crystal  system  functional  remark  result
VSn2 contact to GaN(10-10)  -  r²SCAN  -  areal energy density of the interface 1.31 J/m^2
ErAs on SiGe(110)  -  r²SCAN  -  areal energy density of the interface 1.00 J/m^2
junction between InAs0.375P0.625 and In0.4375Al0.5625As on InP(001)  -  HSE06 + spin-orbit coupling  -  band offset CBM(second layer) − CBM(first layer) 0.490 eV; band offset VBM(first layer) − VBM(second layer) 0.082 eV; calculated band gap of the first layer 0.956 eV; calculated band gap of the second layer 1.528 eV
Y5Si3 contact to Si(111), with Pt segregation  -  r2SCAN with HSE06 band edges  this method failed its lab check  electron injection barrier 0.27 eV; hole injection barrier 0.85 eV
NbSn2 contact to O-terminated diamond(001)  -  r2SCAN with HSE06 band edges  this method failed its lab check  electron injection barrier 3.42 eV; hole injection barrier 1.88 eV
LaSe(100) (Fm-3m)/ZrO2(111) (Fm-3m) contact  -  r2SCAN+rVV10 with HSE06 band edges  this method failed a lab check: a barrier's change between two metals on one substrate  electron injection barrier 0.23 eV; hole injection barrier 4.77 eV
IrGa contact to β-Ga2O3(001)  -  r2SCAN with HSE06 band edges  this method failed its lab check  electron injection barrier 1.43 eV; hole injection barrier 2.76 eV
Pd5In3 contact to SiGe(001)  -  r²SCAN  -  areal energy density of the interface 0.61 J/m^2
S in place of Si at the interface of C54-TiSi2(111) on Si(001)  1.12×10¹⁴ per cm²  HSE06  a lone dopant may differ; an idealized interface; the same calculation in r2SCAN failed its lab check  Schottky barrier height for electrons 0.49 eV; barrier height for hole injection from the contact 0.66 eV
largely disordered LuTi/a-Al2O3, with 4.5 O/nm² at the interface  -  r²SCAN  a learned potential made the glass; this method failed its lab check  effective gate work function φ_m,eff 3.212 eV
Nb2O5(100) (C2/c) covered by Rb2Se(111) (Fm-3m)  -  r2SCAN+rVV10  -  interface separation energy 0.34 J/m^2; minimum interfacial distance 2.96 Å; interface dipole -1.78 eV
Sn contact to CdS(10-10)  -  r²SCAN  -  areal energy density of the interface 0.35 J/m^2
K(110) deposited on MoSi2(110)  -  r2SCAN+rVV10  -  work of interfacial separation per unit area 0.84 J/m^2; interfacial work of adhesion (bounded above by 2γ of the metal) 0.26 J/m^2; equilibrium contact angle 0 degrees; equilibrium interfacial distance d_0 2.91 Å
La2O3(0001) (P-3m1) covered by Si(111) (Fd-3m)  -  r2SCAN+rVV10  -  minimum interfacial distance 1.71 Å
LaPd3 on β-Ga2O3(100)  -  r²SCAN  -  areal energy density of the interface -1.00 J/m^2
Ta(110) deposited on YTaO4(−111)  -  r2SCAN+rVV10  this method failed a lab check: a work of adhesion's change between two substrates  work of interfacial separation per unit area 1.91 J/m^2; interfacial work of adhesion (bounded above by 2γ of the metal) 1.91 J/m^2; equilibrium contact angle 109 degrees
Gd3Si5 contact to Si(110), with Ge segregation  -  r²SCAN  -  areal energy density of the interface 0.96 J/m^2
CaSnO3/SrHf0.5Sn0.5O3 on SrHf0.5Sn0.5O3(001)  -  a dielectric-dependent hybrid + spin-orbit coupling  this method failed a lab check: barrier for electrons  band offset CBM(second layer) − CBM(first layer) 2.284 eV
a-In2O3–monolayer WSe2 interface  -  r2SCAN with hybrid band edges  a learned potential made the glass; this method failed its lab check  band offset CBM(insulator) − CBM(semiconductor) -1.745 eV; band offset VBM(semiconductor) − VBM(insulator) 2.335 eV
YOF(0001) (R-3m) covered by ScPt3(111) (Pm-3m)  -  r2SCAN+rVV10  this method failed a lab check: work of separation  interface separation energy 0.80 J/m^2
junction between β-AlIn0.25Ga0.75O3 and β-Al0.75Ga1.25O3 on β-Ga2O3(−201)  -  a dielectric-dependent hybrid + spin-orbit coupling  -  band offset CBM(second layer) − CBM(first layer) -0.074 eV; calculated band gap of the first layer 5.746 eV; calculated band gap of the second layer 5.731 eV
IrP3(110) (Im-3) covered by Cr(110) (Im-3m)  -  r2SCAN+rVV10  this method failed a lab check: work of separation  interface separation energy 3.74 J/m^2
Mo on Cd2SeTe(110)  -  r2SCAN with HSE06 band edges  this method failed a lab check: a barrier's change between two contacts on one III–V crystal; this method failed a lab check: a barrier's change between two nitrides or other such compounds on Si or Ge  electron injection barrier -0.40 eV; hole injection barrier 1.50 eV
Sn contact to GaN(0001)  -  r2SCAN with HSE06 band edges  this method failed its lab check  electron injection barrier 0.81 eV; hole injection barrier 2.34 eV
Ga2AsP(100) (P-4m2) [zincblende (110)] covered by NbIr(100) (P4/mmm)  -  r2SCAN+rVV10  -  minimum interfacial distance 2.22 Å; interface dipole -0.10 eV
Immm CsS(011) on P63mc GaN(11-20)  -  r2SCAN+rVV10 with HSE06 band edges  -  band offset VBM(film) − VBM(substrate) 0.59 eV; band offset CBM(film) − CBM(substrate) 0.09 eV
AlInP2(100) (P-4m2) [zincblende (110)]/ZnGeAs2(110) (I-42d)  -  r2SCAN+rVV10 with HSE06 band edges  not checked against measurements  band offset VBM(film) − VBM(substrate) -0.78 eV; band offset CBM(film) − CBM(substrate) 0.38 eV
I41/amd Sn(100) on Fm-3m GeTe(110)  -  r2SCAN+rVV10  this method failed a lab check: work of separation  interface separation energy 0.62 J/m^2
I222 Ag2BaSnSe4(001) on I-4 ZnGa2S4(100)  -  r2SCAN+rVV10  -  interface separation energy 0.17 J/m^2; minimum interfacial distance 2.85 Å; interface dipole 0.24 eV
GdTaO4(010) (P2/c) covered by HfTe5(010) (Cmcm)  -  r2SCAN+rVV10  this method failed a lab check: work of separation  interface separation energy 0.29 J/m^2
Ni(111) on Sr-ended SrHfO3(101) (orthorhombic perovskite structure)  -  r2SCAN+rVV10  -  equilibrium interfacial distance d_0 2.45 Å
crystalline W3Au/a-ZrO2, with 4.5 O/nm² at the interface  -  r²SCAN  a learned potential made the glass  metal work function after separation from the dielectric 5.368 eV; work of separation W_sep without relaxation 2.483 J/m^2